Calculated properties

When UHgCsBr6 (P-31c, No. 163) is calculated with r²SCAN+U, the cesium 5p occupation number per atom is 6.0, the occupied Cs 5p band centre relative to the VBM is -7.88 eV, the mercury 5d occupation number per atom is 10, the occupied Hg 5d band centre relative to the VBM is -4.10 eV, the uranium 6d occupation number per atom is 2.5 and the uranium 5f occupation number per atom is 2.7.

When RhCoCsF6 (Imma, No. 74) is calculated with r²SCAN+U, the Rh–F nearest-neighbor distance is 1.98 angstrom, the Co–F nearest-neighbor distance is 1.99 angstrom and the Cs–F nearest-neighbor distance is 3.13 angstrom.

We ran r²SCAN+U on VLi5Cl8 (Cmmm, No. 65) and found that its convex hull distance ΔE_hull is 0.0 meV per atom and its theoretical density is 2.29 g/cm3.

When GaCu2S3 (Imm2, No. 44) is calculated with DFT-r2SCAN, the perceptual lightness L* is 41, the a* coordinate in CIELAB color space is -3, the b* value is -11 and the chroma C* is 12.

When AlBa2SbAs (P2_1/m, No. 11) is calculated with r²SCAN+rVV10, the Ba 5d contribution to N(EF) in states per eV per Ba atom is 0.45, the Al 3p contribution to N(EF) in states per eV per Al atom is 0.43, the Sb 5s contribution to N(EF) in states per eV per Sb atom is 0.050, the Sb 5p contribution to N(EF) in states per eV per Sb atom is 0.15, the As 4s contribution to N(EF) in states per eV per As atom is 0.004 and the As 4p contribution to N(EF) in states per eV per As atom is 0.11.

We ran r²SCAN+rVV10 on NaTlInCl3 (P21/m) and found that its energy spacing of the two uppermost valence bands is 1.77 eV.

When alpha-S is calculated with r²SCAN+rVV10, the sulfur 3p occupation number per atom is 4.1 and the occupied S 3p band centre relative to the VBM is -3.44 eV.

When foordite Nb2SnO6 is calculated with r²SCAN shifted to the HSE06 gap, the refractive index in the long-wavelength limit is 2.44, the ε_inf is 5.94, the refractive index at a wavelength of 589 nm is 2.62, the long-wavelength Δn is 0.221, the Δn at 589 nm is 0.330 and the direct absorption onset at α = 1 μm⁻¹ is 2.63 eV.

When Cs2Ag2Ni(SCN)6·2H2O (P21/c) is calculated with r²SCAN+rVV10, the O–H nearest-neighbor distance is 0.98 angstrom, the C–N nearest-neighbor distance is 1.17 angstrom, the C–S nearest-neighbor distance is 1.63 angstrom, the Ni–N nearest-neighbor distance is 2.01 angstrom, the Ag–S nearest-neighbor distance is 2.52 angstrom and the Cs–O nearest-neighbor distance is 3.21 angstrom.

When Al2V3C (P4_132, No. 213) is calculated with DFT-r2SCAN, the G is 131 GPa, the elastic modulus is 322 GPa, the Poisson coefficient is 0.23, the theoretical density is 4.97 g/cm3, the bulk modulus of elasticity is 200 GPa and the A^U is 0.06.

When Ta4MnPt5 (P4/mmm) is calculated with DFT-r2SCAN, the enthalpy of formation is -0.70 eV atom⁻¹.

We ran DFT-r2SCAN on Ba2PdH2S10O34 (P-1) and found that its single-crystal elastic constant C44 is 10.8 GPa, its single-crystal elastic constant C55 is 12.2 GPa, its single-crystal elastic constant C66 is 20.4 GPa, its single-crystal elastic constant C14 is 6.5 GPa, its single-crystal elastic constant C15 is -9.6 GPa and its single-crystal elastic constant C16 is -1.8 GPa.

We ran DFT-r2SCAN on Al5Y4La (P4/mmm, No. 123) and found that its single-crystal elastic constant C11 is 80.3 GPa, its single-crystal elastic constant C12 is 53.1 GPa, its single-crystal elastic constant C13 is 52.4 GPa, its single-crystal elastic constant C33 is 85.3 GPa, its single-crystal elastic constant C44 is 65.4 GPa and its single-crystal elastic constant C66 is 67.1 GPa.

We ran DFT-r2SCAN on ZrHfBiO6 (Cmm2, No. 35) and found that its hole mass along the b-axis is 0.40 m_e, its mh* (∥ c) is 1.6 m_e and its m*h,a is 39 m_e.

We ran DFT-r2SCAN on Ni3La3Ge (C2/m, No. 12) and found that its hyperbolic bandwidth is 0.00 eV and its average interband dielectric loss factor ε″ over the 800–2500 nm band is 43.

We ran DFT-HSE06 on Ca3Se2S (P-3m1, No. 164) and found that its theoretical lowest direct bandgap is 3.95 eV, its theoretical band-gap energy (incl. SOC) is 2.87 eV and its theoretical smallest same-k valence-to-conduction gap with SOC is 3.89 eV.

We ran DFT-r2SCAN on La4NiPt3 (Pmm2) and found that its volume-specific absorption cross-section σ_abs/V of a small sphere in H₂O (400–700 nm) is 17 μm²/μm³ and its volume-specific absorption cross-section σ_abs/V of a small sphere in H₂O (700–1350 nm) is 8.1 μm²/μm³.

When Zr2Ba3S6 (R-3c, No. 167) is calculated with r²SCAN+rVV10, the ħω_p (intraband, unscreened) is 1.41 eV, the lowest unscreened intraband plasma energy over electric-field directions is 0.86 eV, the energy of the lowest plasmon mode is 1.65 eV, the width of the transparent region above the plasmon frequency is 1.12 eV, the fraction of incident sunlight absorbed by an opaque specimen is 74 % and the fraction of daylight transmitted by a 10-nm-thick film is 86 %.

When SnY2CaO6 (R3, No. 146) is calculated with DFT-r2SCAN, the G is 63.2 GPa, the elastic modulus is 165 GPa, the Poisson coefficient is 0.30, the theoretical density is 5.17 g/cm3, the bulk modulus of elasticity is 134 GPa and the A^U is 0.23.

When Cs8H3Br4Cl (R-3m) is calculated with r²SCAN+rVV10, the mean atomic volume is 40.7 A^3/atom.

When L21 AlMnAu2 is calculated with DFT-r2SCAN, the volume-specific absorption cross-section σ_abs/V of a small sphere in H₂O (400–700 nm) is 23 μm²/μm³ and the volume-specific absorption cross-section σ_abs/V of a small sphere in H₂O (700–1350 nm) is 3.4 μm²/μm³.

We ran DFT-r2SCAN on NiMgY (P-62m, No. 189) and found that its Mg–Ni nearest-neighbor distance is 2.63 angstrom and its Y–Ni nearest-neighbor distance is 2.94 angstrom.

We ran r²SCAN+rVV10 on MgGeF6·6H2O (P2_1/c, No. 14) and found that its effective mass of electrons is 0.64 m_e.

We ran DFT-r2SCAN on AuNiV2 (P4/mmm, No. 123) (remark: metallic, and in good metals electrons carry most of the heat) and found that its B/G is 2.34, its longitudinal sound velocity is 4.85 km s⁻¹, its transverse wave speed cT is 2.53 km s⁻¹, its average sound velocity is 2.83 km s⁻¹, its Debye characteristic temperature is 353 K and its κ_min is 0.97 W/(m·K).